DFT results

With r²SCAN+rVV10, we obtain for hexafluoroacetylacetone (enol) adsorbed on Si(100)-(2×1), with one H on each dimer atom (0.85 intact molecules per nm²) (remark: not checked against measurements; at best metastable, as a reacted form is lower in r2SCAN+rVV10) an energy of adsorption, negative when adsorption is favorable of -0.38 eV.
With ωB97M-V//r²SCAN+rVV10, we obtain for amorphous InGaZnO4 bearing 6.9 OH per nm², with adsorbed PH3 (0.86 intact molecules per nm²) (remark: not checked against measurements; one small patch, and a learned potential made the glass; the surface is metastable, as it has a lower form) an energy of adsorption, negative when adsorption is favorable of -0.46 eV.
With ωB97M-V//r²SCAN+rVV10, we obtain for SiH2(NMe2)2 adsorbed on fluorinated α-Al2O3(0001), with 15.3 bridging F per nm² (0.73 intact molecules per nm²) (remark: not checked against measurements) an energy of adsorption, negative when adsorption is favorable of -0.46 eV.
Calculations on RuCp2 adsorbed on bare monoclinic HfO2(-111) (coverage 0.76 per nm², intact) with HSE06-D3//r²SCAN+rVV10 (remark: not checked against measurements) yield an energy of adsorption, negative when adsorption is favorable of -1.04 eV.
With rev-vdW-DF2//r²SCAN+rVV10, we obtain for SiMe2(NMe2)2 adsorbed on amorphous SiO2 with 2.1 OSiMe3 and 2.1 OH per nm² (coverage 0.69 per nm², intact) (remark: not checked against measurements; one small patch, and a learned potential made the glass; the surface is metastable, as it has a lower form) an energy of adsorption, negative when adsorption is favorable of -0.65 eV.
With rev-vdW-DF2//r²SCAN+rVV10, we obtain for NO adsorption complex on hydroxylated wz-ZnO(10-10) (3.0 terminal OH/nm², 3.0 bridging OH/nm², 3.0 H2O/nm²) (0.75 intact molecules per nm²) (remark: not checked against measurements) an energy of adsorption, negative when adsorption is favorable of -0.17 eV.
Calculations on AlH(CH3)F(ads) on RhAl(110) with Al/Rh termination with r²SCAN+rVV10//rev-vdW-DF2 (remark: the same calculation in rev-vdW-DF2 missed its lab check) yield an E_ad (negative = bound) of -3.10 eV and an E_f (vs. Al(s), CH4(g), HF(g), H2(g)) of -3.27 eV.
Calculations on H2 on Rh(111) in the presence of preadsorbed Cp (2.5 × 10¹⁴ cm⁻²) (A = 1.57 nm²) with rev-vdW-DF2 (remark: this method missed its lab check on clean surfaces; an adsorbed state may be short-lived) yield an E_ad (negative = bound) of -0.22 eV.
With HSE06-D3//r²SCAN+rVV10, we obtain for SiMe2(NMe2)2 adsorbed on β-Si3N4(0001) with 6.0 F and 6.0 NH per nm² (0.67 intact molecules per nm²) (remark: not checked against measurements) an energy of adsorption, negative when adsorption is favorable of -0.55 eV.
Calculations on Ru(chd)(CO)3 adsorbed on Ru(0001) precovered with 10.1 O per nm² (1.59 nm² cell, chd: 1,3-cyclohexadiene) with RPBE//rev-vdW-DF2 (remark: the same calculation in rev-vdW-DF2 missed its lab check on clean surfaces) yield an E_ad (negative = bound) of 1.54 eV and a shift in adsorption energy vs. the clean surface (positive if weaker) of 2.74 eV.
Calculations on dicobalt hexacarbonyl tert-butylacetylene adsorbed on bare NiSi(010), in the setting Pnma, whose b is the shortest axis (coverage 0.44 per nm², intact) with r²SCAN+rVV10 (remark: not checked against measurements; partly dissociated, with a bond stretched by over 18%; the thin slab distorts; the surface is metastable, as it has a lower form; a bond of the surface opens) yield an energy of adsorption, negative when adsorption is favorable of -3.10 eV.
Calculations on acetylacetone (enol) adsorbed on TiN(111), with a full layer of O in the places of the next N, and H on one O in three (1.08 intact molecules per nm²) with rev-vdW-DF2 (remark: not checked against measurements; an idealized termination) yield an energy of adsorption, negative when adsorption is favorable of -0.96 eV.